Ag1 S4 Sb1 Sc1 (No. 74) by r²SCAN → EFG V_zz (Sb) -4.15 ×10²¹ V/m², η_Q(Sb) 0.50, abs(C_Q) for Sb 54.5 MHz, highest ν_NQR(Sb) 15.6 MHz
Mg4 Pt4 Sc5 (No. 87) by r²SCAN → EFG V_zz (Mg) 2.04 ×10²¹ V/m², η_Q(Mg) 0.28, abs(C_Q) for Mg 9.83 MHz, highest ν_NQR(Mg) 2.91 MHz
Mg5 Pt6 Ti1 (No. 71) by r²SCAN → EFG V_zz (Ti) -1.52 ×10²¹ V/m², η_Q(Ti) 0.93, abs(C_Q) for Ti 9.07 MHz, highest ν_NQR(Ti) 1.76 MHz
Ac1 Cl8 K1 Pb2 (No. 47) by r²SCAN+rVV10 → EFG V_zz (Ac) 5.13 ×10²¹ V/m², η_Q(Ac) 0.44
PuTaO6 (C2/m) by r²SCAN+U → EFG V_zz (Ta) -1.43 ×10²¹ V/m², η_Q(Ta) 0.39, abs(C_Q) for Ta 109 MHz, highest ν_NQR(Ta) 23.0 MHz
Cu1 La1 N1 O1 (No. 129) by r²SCAN → EFG V_zz (La) -3.17 ×10²¹ V/m², η_Q(La) 0.00, abs(C_Q) for La 15.8 MHz, highest ν_NQR(La) 3.38 MHz, EFG V_zz (Cu) 3.12 ×10²¹ V/m², η_Q(Cu) 0.00
C7H7LaN2O8 (P-1) by r²SCAN+rVV10 → EFG V_zz (La) 7.92 ×10²¹ V/m², η_Q(La) 0.26, abs(C_Q) for La 39.5 MHz, highest ν_NQR(La) 8.40 MHz
AcGeRuO6 (P-31c) by r²SCAN → EFG V_zz (Ac) -29.7 ×10²¹ V/m², η_Q(Ac) 0.01, EFG V_zz (Ge) 0.69 ×10²¹ V/m², η_Q(Ge) 0.21, abs(C_Q) for Ge 3.29 MHz, highest ν_NQR(Ge) 0.546 MHz